{"formula": "gaseous AlH2(OtBu)", "case": "name: (tert-butoxo)dihydridoaluminium", "xc": "binary-encounter-Bethe (BEB) theory on Hartree-Fock orbitals with an ωB97M-V threshold", "remark": "not checked against measurements", "total electron-impact ionization cross section at 100 eV [Å²]": 14.9, "total electron-impact ionization cross section at 200 eV [Å²]": 11.9, "total electron-impact ionization cross section at 500 eV [Å²]": 6.95, "total electron-impact ionization cross section at 1000 eV [Å²]": 4.21}